Computed values

Formula, Space group, Theory, Remark, Result
LiNbO3-type manganese metastannate, -, r2SCAN+U shifted to the HSE06 gap, -, refractive index at long wavelengths 2.01; electronic permittivity 4.04; refractive index at 589 nm 2.11; birefringence at long wavelengths 0.054; birefringence at 589 nm 0.109; onset of direct absorption at 1 per μm 2.24 eV
hexagonal ScIr₃B₄ (scandium iridium boride), "P6₃/m, no. 176", r2SCAN, -, bulk modulus 275 GPa
tetragonal intermetallic BaIrIn₅, "P4/mmm, no. 123", r2SCAN, -, "electrons per atom (filled shells, Ba 5p) 5.9; band centre from the Fermi level (filled shells, Ba 5p) -13.16 eV; electrons per atom (filled shells, Ir 5d) 8.2; band centre from the Fermi level (filled shells, Ir 5d) -2.32 eV; electrons per atom (filled shells, In 5s) 1.3; band centre from the Fermi level (filled shells, In 5s) -5.17 eV"
Fr2LiTlF6, Fm-3m, r2SCAN shifted to the HSE06 gap + spin-orbit coupling, -, onset of direct absorption at 10 per μm 5.61 eV; direct absorption at 589 nm 0.00 per μm; efficiency of an ideal solar cell 0.5 μm thick by direct absorption 0.0 %
rhombohedral CsSmS₂ (cesium samarium sulfide), "R3̄m, no. 166", r2SCAN+rVV10, -, electron mass (in the ab plane) 0.45 m_e; electron mass (along c) 0.59 m_e
monoclinic Na₄Ca₂SnP₄ (sodium calcium tin phosphide), "Cc, no. 9", r2SCAN+rVV10, -, nearest neighbours (Sn–P) 2.47 Å; nearest neighbours (Na–P) 2.78 Å; nearest neighbours (Ca–P) 2.88 Å
orthorhombic intermetallic Y₂ScNi, "Pnma, no. 62", r2SCAN, -, nearest neighbours (Sc–Ni) 2.56 Å; nearest neighbours (Y–Ni) 2.79 Å
monoclinic Cs₂F₇I, "C2/c, no. 15", HSE06, -, computed least direct gap 5.02 eV; computed band gap with spin-orbit coupling 4.80 eV; computed least direct gap with spin-orbit coupling 4.83 eV
orthorhombic intermetallic Ca₃Pd₅Zn₆, "Pmmn, no. 59", r2SCAN, -, mean Bader charge (Ca) 1.40 e; mean Bader charge (Pd) -0.94 e; mean Bader charge (Zn) 0.08 e
rhombohedral CTeTi₆, "R3̄m, no. 166", r2SCAN, -, resistivity times mean free path along worst axis 24.0 ×10⁻¹⁶ Ω m²
trigonal BrClGdH, "P3̄m1, no. 164", HSE06, -, computed least direct gap 4.89 eV
cubic Fr₂NaVCl₆ (francium sodium vanadium chloride), "Fm3̄m, no. 225", r2SCAN+U+rVV10 shifted to the HSE06 gap, -, onset of direct absorption at 10 per μm 4.52 eV; direct absorption at 589 nm 0.00 per μm; efficiency of an ideal solar cell 0.5 μm thick by direct absorption 1.2 %
tetragonal intermetallic LaRhPdGa₂, "P4/nmm, no. 129", r2SCAN, -, permittivity at 633 nm (ε1) -5.4; permittivity at 633 nm (ε2) 18
monoclinic Ba₂TcF₈ (barium technetium fluoride), "C2/m, no. 12", r2SCAN, -, mean Bader basin volume (Ba) 24.6 Å³; mean Bader basin volume (Tc) 10.5 Å³; mean Bader basin volume (F) 16.5 Å³
trigonal intermetallic Ca₃La₂Mg₄, "P3̄m1, no. 164", r2SCAN, -, nearest neighbours (La–Mg) 3.31 Å; nearest neighbours (Mg–Mg) 3.35 Å; nearest neighbours (Ca–Mg) 3.36 Å
monoclinic Cl₆HPu, "C2/c, no. 15", r2SCAN+rVV10, -, magnetisation 0.16 T
orthorhombic SnMoO₄ (tin molybdenum oxide), "Cmmm, no. 65", r2SCAN, -, formation energy -1.89 eV per atom
orthorhombic AlBa₃ClS₄, "Pnma, no. 62", r2SCAN + spin-orbit coupling, -, r2SCAN gap with the coupling 3.65 eV
MgAg4Sb, C2/m, r2SCAN, "metallic, and in good metals electrons carry most of the heat", bulk over shear modulus 3.99; longitudinal sound speed 3.50 km/s; transverse sound speed 1.52 km/s; mean sound speed 1.71 km/s; Debye temperature 191 K; minimum lattice thermal conductivity 0.51 W/(m K)
Ti6RhAu, Pm-3, r2SCAN, -, mean Bader basin volume (Ti) 12.6 Å³; mean Bader basin volume (Rh) 26.4 Å³; mean Bader basin volume (Au) 27.2 Å³
monoclinic Ac₂MgIrO₆ (actinium magnesium iridium oxide), "P2₁/c, no. 14", r2SCAN, -, resistivity times mean free path along worst axis 310 ×10⁻¹⁶ Ω m²; spin polarisation of current -100 %
LaCo2Al9, P6/mmm, r2SCAN, -, states at the Fermi level 0.30 per eV per atom
rhombohedral ordered ZnSe₀.₂₅S₀.₇₅, "R3m, no. 160", HSE06, -, computed least direct gap 2.73 eV; computed band gap with spin-orbit coupling 2.60 eV; computed least direct gap with spin-orbit coupling 2.60 eV
tetragonal intermetallic CaAg₄Zn₂, "I4/mmm, no. 139", r2SCAN, -, unscreened plasma energy of free electrons 6.04 eV; least unscreened plasma energy over polarisations 5.89 eV; lowest plasmon 7.62 eV; plasmonic quality −ε1/ε2 at 633 nm 1.5; sunlight absorbed by an opaque piece 23 %; daylight through a 10 nm film 32 %
C14H24Br3CoN4, P-1, r2SCAN+rVV10, -, elastic constant (C24) 5.9 GPa; elastic constant (C25) 0.1 GPa; elastic constant (C26) -1.1 GPa; elastic constant (C34) 8.0 GPa; elastic constant (C35) 6.3 GPa; elastic constant (C36) -0.9 GPa
orthorhombic LaCoC₂ (lanthanum cobalt carbide), "Amm2, no. 38", r2SCAN, -, wavelength (dip in reflectance) 670 nm; reflectance (dip in reflectance) 39 %
orthorhombic intermetallic ScMgAg₄, "Cmmm, no. 65", r2SCAN, -, plasma frequency 5.26 eV; rms Fermi velocity 6.15 ×10⁵ m/s; resistivity times mean free path 11.6 ×10⁻¹⁶ Ω m²; lowest plasma frequency 5.10 eV; highest plasma frequency 5.47 eV; resistivity times mean free path along best axis 10.2 ×10⁻¹⁶ Ω m²
hexagonal intermetallic Sc₃Ir₂CuAl₃, "P6̄2m, no. 189", r2SCAN, -, computed band gap with spin-orbit coupling 0.00 eV
monoclinic Br₄Cl₂Cs₂Th, "C2/m, no. 12", r2SCAN+rVV10, -, field gradient Vzz (Cl) 0.46 ×10²¹ V/m²; field gradient's asymmetry (Cl) 0.75; quadrupole coupling size (Cl) 0.903 MHz; highest NQR line (Cl) 0.492 MHz
Y2Ni2Pt, Immm, r2SCAN, -, bulk modulus 121 GPa
triclinic C₈H₈O₄F₂, "P1̄, no. 2", r2SCAN+rVV10, -, mean Bader basin volume (C) 8.1 Å³; mean Bader basin volume (H) 5.5 Å³; mean Bader basin volume (O) 14.8 Å³; mean Bader basin volume (F) 13.9 Å³
orthorhombic PbZrF₆ (lead hexafluorozirconate), "Cmme, no. 67", r2SCAN shifted to the HSE06 gap, -, refractive index at 589 nm (along a) 1.70; refractive index at 589 nm (along b) 1.72; refractive index at 589 nm (along c) 1.71